Calculated properties

TiGeO₄ [Cmmm]; GGA-PBE; volume 10.3 Å3/atom
(112̄0)-oriented MgZnO₂ surface [R3̄m], 7.5 Å slab; GGA-PBE; ionisation energy 4.40 eV